DFT results

When KVTeO6 [P-31c] is calculated with HSE06, the calculated bandgap is 3.0 eV.

When CdAsP [I2₁2₁2₁] is calculated with HSE06, the calculated bandgap is 1.2 eV.

When La₄Mg₃Rh₂ [P2/m] is calculated with r2SCAN, the calculated bandgap is 0.0 eV.

When Ga2O3 (R-3c) is measured, the band gap is 5.1 eV (α, corundum). We ran HSE06 on alpha-gallium oxide and found that its calculated bandgap is 4.7 eV.